At the r²SCAN level, BaZn3Ge2 (C2/m) shows an elastic stiffness constant C44 of 22.1 GPa, an elastic stiffness constant C55 of 31.7 GPa, an elastic stiffness constant C66 of 15.9 GPa, an elastic stiffness constant C15 of -12.9 GPa, an elastic stiffness constant C25 of 2.0 GPa and an elastic stiffness constant C35 of 9.3 GPa.
At the r²SCAN level, the magnesium gallium oxide MgGa₄O₇ (No. 15) shows an elastic stiffness constant C44 of 64.9 GPa, an elastic stiffness constant C55 of 59.4 GPa, an elastic stiffness constant C66 of 25.4 GPa, an elastic stiffness constant C15 of 4.7 GPa, an elastic stiffness constant C25 of 4.5 GPa and an elastic stiffness constant C35 of -19.9 GPa.